NO* → N* + O* step on the mixed Hf–N-terminated HfN(100) slab; r2SCAN+rVV10//rev-vdW-DF2 (remark: the same calculation in rev-vdW-DF2 missed its lab check; the path may rise further; only an estimate, as no saddle converged); forward barrier Ea,fwd, referenced to the adsorbed reactant: 0.23 eV
the reaction H2* → 2 H* on Ir(211) precovered with 9.1 H per nm², 1.09 nm² cell; optB88-vdW//rev-vdW-DF2 (remark: the same calculation in rev-vdW-DF2 missed its lab check on clean surfaces' barriers; a stray imaginary mode, so a lower structure may lie near; the saddle is mainly another motion than the bond's breaking); forward barrier Ea,fwd, referenced to the adsorbed reactant: 0.14 eV; reverse activation energy relative to the separately adsorbed products: 0.80 eV; ETS − E(gas-phase reactant): 0.05 eV
the reaction TiCpCl2* → TiCl2* + (Cp)* on Si/Ti-terminated C54-TiSi2(131) (axes a < b < c); RPBE//rev-vdW-DF2 (remark: the barrier may be too low, as DFT didn't follow the whole path; a much lower path may exist; DFT didn't follow the whole path); forward barrier Ea,fwd, referenced to the adsorbed reactant: 1.33 eV
RuO4* → RuO3* + O* on a RuSi(110) slab (CsCl type, Ru/Si-terminated) with a preadsorbed Cl coverage of 6.2 nm⁻², 0.97 nm² cell; optB88-vdW//rev-vdW-DF2 (remark: the same calculation in rev-vdW-DF2 missed its lab check on clean surfaces' barriers; the surface itself rearranges; the layer rearranges into a higher form than its reference, and a lower one may exist; the saddle has no imaginary mode on a rigid slab; the search may have missed a lower arrangement of the layer); forward barrier Ea,fwd, referenced to the adsorbed reactant: 0.05 eV
the reaction CH3CCHC(CH3)O* → CH3CCHCCH3* + O* on Co/Si-terminated CoSi2(110); optB88-vdW//rev-vdW-DF2 (remark: the same calculation in rev-vdW-DF2 missed its lab check); forward barrier Ea,fwd, referenced to the adsorbed reactant: 0.64 eV
Si3H8* → SiH3SiHSiH3* + H* on the Ni-terminated (100) surface of δ-Ni2Si (b < a < c setting) with 2.9 PF3/nm² preadsorbed, 1.05 nm² cell; optB88-vdW//rev-vdW-DF2 (remark: the same calculation in rev-vdW-DF2 missed its lab check on clean surfaces' barriers; the layer rearranges into a higher form than its reference, and a lower one may exist; an adsorbate has partly split; it may split as it lands); forward barrier Ea,fwd, referenced to the adsorbed reactant: 0.13 eV
the reaction N2O* → N2* + O* on Ru(0001) precovered with 2.9 PF3 per nm², 1.02 nm² cell; optB88-vdW//rev-vdW-DF2 (remark: the same calculation in rev-vdW-DF2 missed its lab check on clean surfaces' barriers); forward barrier Ea,fwd, referenced to the adsorbed reactant: 0.11 eV; reverse activation energy relative to the separately adsorbed products: 3.10 eV; ETS − E(gas-phase reactant): -1.06 eV; ΔEa,app (covered − clean), with gas-phase reference states: 0.11 eV
the reaction Si2H6* → SiH3SiH2* + H* on Si-terminated tetragonal WSi2(112) precovered with 4.8 CH3 per nm², 1.24 nm² cell; optB88-vdW//rev-vdW-DF2 (remark: the same calculation in rev-vdW-DF2 missed its lab check on clean surfaces' barriers); forward barrier Ea,fwd, referenced to the adsorbed reactant: 0.79 eV; ETS − E(gas-phase reactant): 0.44 eV; ΔEa,app (covered − clean), with gas-phase reference states: 0.53 eV
the reaction Al(CH3)F* → Al(CH3)* + F* on Al/Ru-terminated RuAl(110); optB88-vdW//rev-vdW-DF2 (remark: the same calculation in rev-vdW-DF2 missed its lab check; the top lies below the separated reactants or products); forward barrier Ea,fwd, referenced to the adsorbed reactant: 0.40 eV
the reaction H2* → 2 H* on Al-terminated Al3Ti(110) precovered with 21.4 H per nm², 1.4 nm² cell; RPBE//rev-vdW-DF2 (remark: the barrier may be too high, as the path starts above the reactants' lowest state; the layer rearranges into a higher form than its reference, and a lower one may exist; DFT didn't follow the whole path); forward barrier Ea,fwd, referenced to the adsorbed reactant: 1.71 eV; ETS − E(gas-phase reactant): 1.73 eV
HI* dissociation to H* and I* on the Al-terminated Ni2Al3(10-11) surface; rev-vdW-DF2 (remark: this method missed its lab check; the saddle is mainly another motion than the bond's breaking); forward barrier Ea,fwd, referenced to the adsorbed reactant: 0.02 eV; ETS − E(gas-phase reactant): -0.42 eV
NiN* dissociation to Ni* and N* on the Al-terminated NiAl(100) surface; rev-vdW-DF2 (remark: this method missed its lab check); forward barrier Ea,fwd, referenced to the adsorbed reactant: 0.16 eV
dissociation of adsorbed Co(CH2CHCH2)(CO)3 into adsorbed Co(CH2CHCH)(CO)3 and H on Co(0001); optB88-vdW//rev-vdW-DF2 (remark: the same calculation in rev-vdW-DF2 missed its lab check; a ligand is bound by another atom than usual; it probably has a faster way to split); forward barrier Ea,fwd, referenced to the adsorbed reactant: 0.56 eV
the reaction AlH(CH3)2* → AlH(CH3)* + CH3* on Al/Ir-terminated IrAl(110) precovered with 7.8 CH3 per nm², 1.02 nm² cell; optB88-vdW//rev-vdW-DF2 (remark: the same calculation in rev-vdW-DF2 missed its lab check on clean surfaces' barriers; an adsorbed state may be short-lived; the saddle has no imaginary mode on a rigid slab; the surface itself rearranges; the layer rearranges into a higher form than its reference, and a lower one may exist); forward barrier Ea,fwd, referenced to the adsorbed reactant: 1.66 eV
reaction Zr(cyclo[C(CH2)CHCHCHCH])* → Zr* + cyclo[C(CH2)CHCHCHCH]* on Si-terminated ZrSi2(021) (axes c < a < b); rev-vdW-DF2 (remark: this method missed its lab check; a much lower path may exist); forward barrier Ea,fwd, referenced to the adsorbed reactant: 2.40 eV
dissociation of adsorbed SiF4 into SiF3* and F* on Si-terminated Mo5Si3(110); r2SCAN+rVV10//rev-vdW-DF2 (remark: the same calculation in rev-vdW-DF2 missed its lab check); forward barrier Ea,fwd, referenced to the adsorbed reactant: 0.85 eV; ETS − E(gas-phase reactant): 0.57 eV
splitting of adsorbed MoBr4 into adsorbed MoBr3 and one bromine adatom on Si-terminated Mo3Si(110) with silicon predeposited at an areal density of 8.9 atoms/nm², 1.35 nm² cell; r2SCAN+rVV10//rev-vdW-DF2 (remark: the same calculation in rev-vdW-DF2 missed its lab check on clean surfaces' barriers; an adsorbed state may be short-lived; the saddle has no imaginary mode on a rigid slab); forward barrier Ea,fwd, referenced to the adsorbed reactant: 0.03 eV
the reaction chd* → cyclo[CH2CHCHCHCHCH]* + H* on Rh(111) precovered with 1.9 (Cp) per nm², 1.57 nm² cell, chd: 1,3-cyclohexadiene; rev-vdW-DF2 (remark: this method missed its lab check on clean surfaces' barriers); forward barrier Ea,fwd, referenced to the adsorbed reactant: 0.35 eV
reaction Al(C2H5)2(Cp)* → Al(C2H5)2* + (Cp)* on Al-terminated θ-CuAl2(001); optB88-vdW//rev-vdW-DF2 (remark: the same calculation in rev-vdW-DF2 missed its lab check; an adsorbate's ring lies on the surface, and has nearly left its metal); forward barrier Ea,fwd, referenced to the adsorbed reactant: 0.18 eV
reaction MoH2Cp2* → MoH2(cyclo[CCHCHCHCH])(Cp)* + H* on Mo(110) precovered with 4.6 NH per nm², 1.75 nm² cell; rev-vdW-DF2 (remark: this method missed its lab check on clean surfaces' barriers; an adsorbate's ring lies on the surface, and has nearly left its metal; the barrier may be too high, as the path starts above the reactants' lowest state); forward barrier Ea,fwd, referenced to the adsorbed reactant: 1.24 eV
dissociation of adsorbed SiBr2CH3 to adsorbed CH3 and SiBr2 on Si-terminated HfSi(210) (lattice constants b < c < a); r2SCAN+rVV10//rev-vdW-DF2 (remark: the same calculation in rev-vdW-DF2 missed its lab check); forward barrier Ea,fwd, referenced to the adsorbed reactant: 1.52 eV
Al(CH3)Cl2* → AlCl2* + CH3* on the Al/Cu-terminated η2-CuAl(001) surface, indexed with b < c < a; rev-vdW-DF2 (remark: this method missed its lab check); forward barrier Ea,fwd, referenced to the adsorbed reactant: 0.66 eV; ETS − E(gas-phase reactant): -1.40 eV
the reaction NiCp(NO)* → Ni(Cp)* + NO* on Ni/Si-terminated NiSi(111) precovered with 7.8 Ni per nm², 1.16 nm² cell; RPBE//rev-vdW-DF2; forward barrier Ea,fwd, referenced to the adsorbed reactant: 0.40 eV; ETS − E(gas-phase reactant): -1.10 eV
Al(CH3)2Cl* → Al(CH3)2* + Cl* step on Al/Sc-terminated Al3Sc(111) carrying 2.5 preadsorbed acetylacetonate (acac) ligands per nm², 2.03 nm² cell, acac: acetylacetonate; rev-vdW-DF2 (remark: this method missed its lab check on clean surfaces' barriers; the barrier may be too high, as the path starts above the reactants' lowest state); forward barrier Ea,fwd, referenced to the adsorbed reactant: 0.75 eV; ETS − E(gas-phase reactant): -0.59 eV